We ran PBE on Li2 Mn3 P6 Sr4 (Cmcm) and found that its maximum spin magnetic moment on a single atom is 3.880 μB.
We ran r²SCAN on KMnMo2O8 (C2/m) and found that its maximum spin magnetic moment on a single atom is 3.690 μB.
When Mn2 O6 Ti1 Zr1 (R3) (biaxially strained by +3.6% in the (0001) plane) is calculated with PBEsol (remark: not the ground state), the maximum spin magnetic moment on a single atom is 4.029 μB and the mean in-plane stress σ∥ (positive = tensile) is 10.23 GPa.
We ran PBE on Ti4Co7Ge6 (Im-3m) and found that its maximum spin magnetic moment on a single atom is 0.000 μB.
We ran r²SCAN on Cu1 Ge1 In2 O6 (P6̄m2) (biaxially strained by +3% in the (112̄0) plane) and found that its maximum spin magnetic moment on a single atom is 0.748 μB.
We ran optB88-vdW on Co1 I4 K2 (P2₁/m) (biaxially strained by -0.8% in the (001) plane) and found that its maximum spin magnetic moment on a single atom is 2.324 μB.
We ran PBE on Ag1 Cr1 Se1 Te1 (R3m) (biaxially strained by +1.5% in the (0001) plane) and found that its maximum spin magnetic moment on a single atom is 2.791 μB.
When Mo2 Na1 O4 (I4₁/amd) is calculated with MS2, the maximum spin magnetic moment on a single atom is 1.614 μB.
When a sheet of Co1 P1 S3 is calculated with PBEsol, the maximum spin magnetic moment on a single atom is 0.130 μB.
We ran PBE on Ba2 Bi1 Mn2 Sb3 (I4mm) (biaxially strained by +1.5% in the (001) plane) and found that its maximum spin magnetic moment on a single atom is 3.846 μB, its strain energy is 2.976 meV atom⁻¹ and its mean in-plane stress σ∥ (positive = tensile) is 1.022 GPa.
We ran PBE+U on Gd1 Ge2 Pt1 (Immm) and found that its maximum spin magnetic moment on a single atom is 6.920 μB.
We ran r²SCAN on Bi2 Co1 O6 Ti1 (C2/c) and found that its maximum spin magnetic moment on a single atom is 2.670 μB.
We ran PBEsol on Ni1 O6 Sr2 Te1 (I4/m) and found that its maximum spin magnetic moment on a single atom is 1.538 μB.
When Co1 Cr2 Fe1 O6 (R3) (biaxially strained by -1% in the (112̄0) plane) is calculated with PBEsol, the maximum spin magnetic moment on a single atom is 3.352 μB, the strain energy is 1.632 meV atom⁻¹ and the mean in-plane stress σ∥ (positive = tensile) is -2.874 GPa.
When As4 Ca3 Ni4 (I4̄3m) is calculated with PBE, the maximum spin magnetic moment on a single atom is 0.000 μB.
When Fe2 O1 Se1 (I4̄m2) is calculated with HSE06 (remark: not the ground state), the maximum spin magnetic moment on a single atom is 3.254 μB.